First-principles data

an isolated pair of neutral In and Sn atoms (lowest electronic state found, classical scattering by the repulsive part of the potential, by centre-of-mass energy) was studied in scalar-relativistic MP2 (remark: not checked against measurements), where its σm at 100 eV equals 5.42 Å². the gas-phase reaction SbCl2(OH) → SbCl2 + OH was studied in a collision-limit estimate on CCSD(T)//PBE0-D3(BJ) (remark: not checked against measurements), where its maximum possible log10 k∞ at 200 °C, k∞ in s⁻¹ equals -21.2, its maximum possible log10 k∞ at 300 °C, k∞ in s⁻¹ equals -14.4 and its maximum possible log10 k∞ at 400 °C, k∞ in s⁻¹ equals -9.7. the reaction SiBr3I* → SiBr3* + I* on Si-terminated Mo3Si(110) was studied in harmonic transition-state theory on RPBE//rev-vdW-DF2 (remark: DFT didn't follow the whole path; the reactant is unbound in this method, so this means little), where its log₁₀ of the forward rate constant kf (s⁻¹) at 200 °C equals 11.6, its log₁₀ of the forward rate constant kf (s⁻¹) at 300 °C equals 11.8 and its log₁₀ of the forward rate constant kf (s⁻¹) at 400 °C equals 11.9. Within B2GP-PLYP-D3(BJ)//ωB97X-D3(BJ), gaseous CoCp(CO)(N2) (name: carbonyl(cyclopentadienyl)(dinitrogen)cobalt) (remark: the double hybrid and the other functionals disagree; a ground state's spin is unsure; an electronic state is unsure) is found to have a first vertical ionization energy of 7.89 eV. Within DFT (LDA), aluminum-doped Hf0.5Zr0.5O2 in the polar Pca2_1 phase, Al on 6.25% of cation sites with compensating V_O on 1.56% of O sites ((111) film at 0% biaxial strain, one quasi-random Hf15Zr15Al2O63 cell, single domain, axis 1 the long one and 3 along the polarization as counted from fluorite) (remark: not checked against measurements) is found to have an elastic stiffness coefficient c44 (Voigt notation) of 73 GPa, an elastic stiffness coefficient c55 (Voigt notation) of 67 GPa and an elastic stiffness coefficient c66 (Voigt notation) of 110 GPa. A Cl atom (in Cl3Si; bonded to Si; one of 2 alike) of reacted SiCl4 (split into Cl3Si (on Ir) and Cl (on Ir)) on bare Ir(111) (coverage 0.98 per nm²) was studied in r2SCAN on r2SCAN+rVV10 geometries (remark: other products may be lower), where its Bader charge on Cl in the ground state equals -0.74 e, its Cl Bader charge (core-hole state, incl. hole charge) equals -0.04 e and its ΔN_Bader of the adsorbate (core-hole state minus ground state, overestimates charge transfer) equals 0.72. A Ga atom (with a share of the trapped electrons; neighbours O at 1.82, 1.95 and 1.95 Å; nearest metal Zn at 2.81 Å; 1.39 Å from the defect) at an O vacancy (charge 0; the missing O was bonded to 2 In, 1 Ga and 1 Zn; nearest metals Ga at 1.4 Å, In at 2.0 Å, Zn at 2.5 Å, In at 2.7 Å and Zn at 3.2 Å) in amorphous InGaZnO4 (a-InGaZnO4) was studied in r2SCAN ΔSCF (remark: not checked against measurements; a learned potential made the glass), where its core-electron binding energy shift ΔCEBE of Ga 2p from the Ga mean in the defect-free film equals -0.61 eV. Within HSE06 on r2SCAN geometries, an O atom (bonded to 2 In and 1 Ga; 2.25 Å from the defect) at an O vacancy holding two H (charge +2; as one H on metal and a hydroxyl; the missing O was bonded to 2 In, 1 Ga and 1 Zn; nearest metals Ga at 1.8 Å, In at 2.2 Å, Zn at 2.5 Å, In at 2.5 Å and In at 3.6 Å) in amorphous In-Ga-Zn oxide (In:Ga:Zn = 2:3:1) (remark: such values missed their lab check; a learned potential made the glass) is found to have a ¹⁷O C_Q of 5.69 MHz. Within hybrid DFT (HSE06), a Pd-on-Si substitution (Pd_Si) in zincblende SiGe (space group F-43m) (an ordered alloy, in its lowest form at each charge) (remark: not checked against measurements) is found to have a lowest eigenvalue of the elastic dipole tensor in charge state +1, with the Fermi level at the VBM (positive for lattice expansion) of -2.7 eV, a middle of the three eigenvalues of the elastic dipole P, charge state q = +1, Fermi level pinned at the VBM, P > 0 for expansion of -1.6 eV and a largest principal value of the elastic dipole tensor in charge state +1 with the Fermi level at the VBM (positive for lattice expansion) of 6.5 eV. gaseous SbH2(SMe) (name: dihydrido(methanethiolato)antimony) was studied in ωB97X-D3(BJ), where its Sb–H interatomic distance (central atom to ligand) equals 1.706 Å, its interatomic distance d(Sb-S) equals 2.385 Å, its H-Sb-H bond angle equals 91 deg and its H–Sb–S angle equals 95 deg. Within r2SCAN ΔSCF on r2SCAN+rVV10 geometries, an N atom (bonded to 2 C and Si, and to Si of the surface) of intact adsorbed SiMe3(NMe2) on pristine β-Si3N4(0001) (coverage 0.67 per nm²) (remark: not checked against measurements; the surface is metastable, as it has a lower form; at best metastable, as a reacted form is lower) is found to have a N 1s core-level shift relative to N bonded to 2 C and one Si in gas-phase SiMe3(NMe2) of 2.03 eV, a N 1s core-level shift in the initial-state approximation, referenced to N bonded to 2 C and Si in gaseous Me3SiNMe2 of 3.58 eV and a final-state term of ΔEB(N 1s) relative to N bonded to 2 C and Si in gaseous (CH3)3SiN(CH3)2 of -1.55 eV. A Ti interstitial (Ti_i) in InAl7N8 (space group Cm) (an ordered alloy) was studied in DD-RSH-CAM (remark: a lower state may be missing; less sure for a partly filled d or f shell; this method missed its lab check), where its E(3+/4+) - E_VBM equals 1.08 eV, its E_CBM - E(3+/4+) equals 4.15 eV, its E(2+/3+) - E_VBM equals 2.66 eV, its E_CBM - E(2+/3+) equals 2.56 eV, its E(+/2+) - E_VBM equals 4.41 eV and its E_CBM - E(+/2+) equals 0.81 eV.